PtRhSBr5 in P-1, gap: HSE06, wavelength: 589, thickness: 500 by r2SCAN+rVV10 with independent particles and HSE06's gap => IPA optical dielectric constant 7.64
RbIrPbH6 in F-43m by r2SCAN meta-GGA => average volume per atom 13.6 Å³/atom